First-principles data

Q: What does r2SCAN+rVV10 give for a free-standing (110) film of 6 cation layers cut from tetragonal (P42/nmc) Hf0.5Zr0.5O2 (indexed on a 3.6 × 3.6 × 5.2 Å cell, Hf and Zr in alternate planes, with 3 H2O taken up on each face per 26 Å² cell) (remark: not checked against measurements; some molecules are loosely bound and turn easily; sensitive to the arrangement of H)?
A: The average Bader charge on the cations of cation plane 1, counting from the surface of higher vacuum energy is 2.71 e, the average Bader charge on the cations of cation plane 2, counting from the surface of higher vacuum energy is 2.67 e, the average Bader charge on the cations of cation plane 3, counting from the surface of higher vacuum energy is 2.68 e, the average Bader charge on the cations of cation plane 4, counting from the surface of higher vacuum energy is 2.68 e, the average Bader charge on the cations of cation plane 5, counting from the surface of higher vacuum energy is 2.67 e and the average Bader charge on the cations of cation plane 6, counting from the surface of higher vacuum energy is 2.71 e.

Task: estimate the r2SCAN+rVV10 result for a polar o-phase (Pca21) HfO2 (100) film with 7 layers of metal ions and vacuum on both sides (polar axis c, bare) (remark: not checked against measurements).
Answer: layer-averaged cation Bader charge (cation layer 1 from the surface, mean of top and bottom) 2.58 e, layer-averaged cation Bader charge (cation layer 2 from the surface, mean of top and bottom) 2.66 e, layer-averaged cation Bader charge (cation layer 3 from the surface, mean of top and bottom) 2.66 e and layer-averaged cation Bader charge (cation layer 4 from the surface, mean of top and bottom) 2.66 e

Q: What does r2SCAN+rVV10 give for a free-standing (111) film of 5 cation layers cut from monoclinic (P21/c) ZrO2 (with 6 H2O taken up on each face per 49 Å² cell) (remark: not checked against measurements)?
A: The layer-averaged cation Bader charge (cation layer 1 from the surface, mean of top and bottom) is 2.69 e, the layer-averaged cation Bader charge (cation layer 2 from the surface, mean of top and bottom) is 2.67 e and the layer-averaged cation Bader charge (cation layer 3 from the surface, mean of top and bottom) is 2.68 e.